Simulation summary

compound & symmetry & method & result \\
\hline
Co1 Ga2 Zr6 & P6̄2m & r2SCAN meta-GGA & volume dependence of the magnetic moment, ∂ln m/∂ln V 4.16; bulk modulus of elasticity 112 GPa \\
C2 Cu1 Zr4 & Cmcm & r2SCAN meta-GGA & free-carrier plasma energy without interband screening 2.45 eV; minimum unscreened ħω_p over polarizations 1.80 eV; lowest plasmon frequency 17.38 eV; solar absorptance αs (opaque) 50 %; visible light transmission (VLT) through a 10 nm film 38 %; hyperbolic bandwidth 0.00 eV \\
In1 La5 & P6̄2m & r2SCAN meta-GGA & ε2 at 3 eV excluding the intraband (Drude) term 9.7; ε2 at 5 eV excluding the intraband (Drude) term 4.1 \\
Ca6 Mg1 Ni1 & R3̄m & r2SCAN meta-GGA & ε2 at 0.5 eV excluding the intraband (Drude) term 104; ε2 at 0.75 eV excluding the intraband (Drude) term 54; ε2 at 1 eV excluding the intraband (Drude) term 23; ε2 at 1.25 eV excluding the intraband (Drude) term 16; ε2 at 1.5 eV excluding the intraband (Drude) term 9.3; ε2 at 2 eV excluding the intraband (Drude) term 4.4 \\
Na2PuGeTe4 & P2/m & r2SCAN+rVV10 & ΔHf -0.86 eV atom⁻¹ \\
F2 Li1 Nb1 O2 & P2₁/c & r2SCAN shifted to the HSE06 gap & threshold energy for direct absorption of 1 per micrometer 5.18 eV; calculated optical absorption onset relative to Eg 0.09 eV; threshold energy for direct absorption of 10 per micrometer 5.22 eV; linear absorption coefficient (direct transitions, 589 nm) 0.00 per μm; maximum theoretical PV efficiency for a 0.5-micrometer-thick absorber (direct absorption only) 0.0 % \\
Fr2 H6 Pt1 & Fm3̄m & r2SCAN meta-GGA & electron effective mass mn* (density of states) 2.6 mₑ; effective conduction band density of states (300 K) 1e+20 cm^-3; splitting between the lowest and second-lowest conduction bands 1.56 eV; hole effective mass mp* 2.4 mₑ; mdh* 11 mₑ; effective DOS Nv (T = 300 K) 8.9e+20 cm^-3 \\
La3 N3 Ni2 P2 & I4/mmm & r2SCAN meta-GGA & real relative permittivity (n² − k²) at 633 nm 9.6; dielectric loss factor ε″ at 633 nm wavelength 9.9 \\
Bi1 Pd2 Sb1 & Pbcm & r2SCAN meta-GGA & g(EF) 0.43 per eV per atom \\
K2TiS3 & C2/c & r2SCAN+rVV10 shifted to the HSE06 gap & refractive index for 589 nm light polarised parallel to the a-axis 2.26; nb(589 nm) 2.38; RI at 589 nm (along c) 3.44 \\
double perovskite Nd₂MgIrO₆ & - & r2SCAN meta-GGA & 46 component of the elastic stiffness tensor in Voigt notation -4.6 GPa \\
La4As3F & Cmmm & r2SCAN+rVV10 & 44 component of the elastic stiffness tensor in Voigt notation 28.4 GPa; 55 component of the elastic stiffness tensor in Voigt notation 52.5 GPa; 66 component of the elastic stiffness tensor in Voigt notation 25.4 GPa \\
FeRh6Zn5 & Immm & r2SCAN meta-GGA & largest magnetic moment from the spin density integrated over an atomic sphere 3.43 Bohr magnetons \\
Ag2 F8 Ge1 K1 & P1̄ & r2SCAN meta-GGA & electron effective mass mn* (density of states) 18 mₑ; effective conduction band density of states (300 K) 2e+21 cm^-3; CB1–CB2 separation within the CBM spin channel 2.56 eV; hole effective mass mp* 33 mₑ; mdh* 19 mₑ; effective DOS Nv (T = 300 K) 2e+21 cm^-3 \\
C₁₃H₁₇ClN₄O & P1̄ & r2SCAN+rVV10 & nearest-neighbour H–N distance 1.02 angstrom; nearest-neighbour C–H distance 1.08 angstrom; nearest-neighbour C–O distance 1.23 angstrom; nearest-neighbour C–N distance 1.34 angstrom; NN N–N separation 1.34 angstrom; NN C–C separation 1.37 angstrom \\
T-Mg₃Mn₂Al₁₈ & - & r2SCAN meta-GGA & nearest-neighbour Mn–Al distance 2.55 angstrom; NN Al–Al separation 2.70 angstrom; nearest-neighbour Mg–Al distance 3.09 angstrom; NN Mg–Mg separation 3.12 angstrom \\
C₂₆H₂₂N₄O₂ & P1̄ & r2SCAN+rVV10 & 45 component of the elastic stiffness tensor in Voigt notation -3.9 GPa; 46 component of the elastic stiffness tensor in Voigt notation 2.1 GPa; 56 component of the elastic stiffness tensor in Voigt notation -5.7 GPa \\
C₇H₈CdN₄O₅S & P2₁ & r2SCAN+rVV10 & electron effective mass mn* (density of states) 4.1 mₑ; effective conduction band density of states (300 K) 2.1e+20 cm^-3; splitting between the lowest and second-lowest conduction bands 0.00 eV; hole effective mass mp* 13 mₑ; mdh* 12 mₑ; effective DOS Nv (T = 300 K) 1.1e+21 cm^-3 \\
Al3 Ga5 & C2/m & r2SCAN meta-GGA & ε2 at 3 eV excluding the intraband (Drude) term 4.0; ε2 at 5 eV excluding the intraband (Drude) term 0.81 \\
As4 Hf1 Ni1 Pd3 Ti2 & Pm & r2SCAN meta-GGA & occupation n_5d per Hf atom 3.0; normalized first moment of the occupied Hf 5d projected density of states about EF -3.34 eV; occupation n_3d per Ti atom 2.9; normalized first moment of the occupied Ti 3d projected density of states about EF -2.27 eV; occupation n_3d per Ni atom 8.9; normalized first moment of the occupied Ni 3d projected density of states about EF -2.19 eV \\
La2 Na3 Pu1 S6 & C2/m & r2SCAN+rVV10 & nearest-neighbour Pu–S distance 2.82 angstrom; nearest-neighbour La–S distance 2.88 angstrom; nearest-neighbour Na–S distance 2.93 angstrom \\
TaPd5Au2 & I4/mmm & r2SCAN meta-GGA & reflectivity at 450 nm 60 %; reflectivity at 550 nm 63 %; reflectivity at 633 nm 65 %; reflectivity at 650 nm 65 % \\
BaLaFeO4 & Pnma & r2SCAN+U & barium electric field gradient (Vzz) 9.32 ×10²¹ V/m²; quadrupole asymmetry parameter for barium 0.45; magnitude of CQ(Ba) 53.2 MHz; Ba NQR frequency ν_NQR (highest line) 27.5 MHz; lanthanum electric field gradient (Vzz) -8.72 ×10²¹ V/m²; quadrupole asymmetry parameter for lanthanum 0.12 \\
Ca6 N1 Se1 Sn2 & Fm3̄m & r2SCAN+rVV10 & rigidity modulus 30.4 GPa; elastic modulus 75.4 GPa; ν 0.24; mass density 3.52 g/cm^3; bulk modulus of elasticity 48.5 GPa; universal anisotropy 0.08 \\